Within revTPSS, tetragonal Ti3WAl2 [P4/mmm, tetragonal] is found to have a mean atomic volume of 16 Å³/atom. rhombohedral Cs3Rb2AuSbAs [R3m, rhombohedral] was studied in DFT (PBEsol), where its formation energy equals -0.4 eV per atom. Within AM05, cubic LiBa4Ta3O12 [Im-3m, cubic] is found to have a computed E_g^dir of 3.099 eV. orthorhombic ZrAgSn [Pnma, orthorhombic] was studied in PET-OMAD-S (machine-learned potential), where its mean atomic volume equals 20 Å³/atom. Within r2SCAN meta-GGA, Sr3Al3Ge2NbO14 [P321] (remark: doubtful) is found to have an orientationally averaged effective hole mass (harmonic average) of 3.127 mₑ. triclinic CH7In3O [P-1, triclinic] was studied in HSE06+D3(BJ), where its computed energy gap equals 2.4 eV. rhombohedral Ca2Pd3Ga [R-3m, rhombohedral] was studied in HSE06 hybrid DFT (remark: without LO-TO splitting), where its maximum zone-center phonon frequency (no LO-TO splitting) equals 230 1/cm. Within r2SCAN meta-GGA, In6NSb5 [Pmmm] is found to have a R at 589 nm of 74.32 %, an index of refraction at 589 nm of 2.510, an index of refraction at 193 nm of 0.403 and an extinction coefficient κ (λ = 193 nm) of 2.016. Within MACE-MPA-0 (machine-learned potential), tetragonal LaScOSe2 [P4/nmm, tetragonal] is found to have a mean atomic volume of 22 Å³/atom. tetragonal NbSiSe [P4/nmm, tetragonal] ((001) plane strained biaxially by +1.6%) was studied in LDA (VWN), where its computed energy gap equals 0.0 eV. Within PET-OMAD-S (machine-learned potential), Bi9Se4S2 [P-1] is found to have a G_Hill of 11.41 GPa, a VRH Young's modulus of 31.63 GPa, a ν (Hill average) of 0.386, a polycrystalline longitudinal elastic wave velocity v_l of 2.642 km s⁻¹, an aggregate shear-wave velocity V_S of 1.139 km s⁻¹ and a Θ_D (elastic) of 125.5 K. Within PET-OMat-S+D3(BJ) (machine-learned potential), monoclinic CuBi2S3F [P21/m, monoclinic] (+2% [010] uniaxial strain, lateral dimensions fixed) is found to have an E(ε) − E(0) of 2.027 meV/atom and a stress along the uniaxial loading direction (positive for tension) of 1.621 GPa.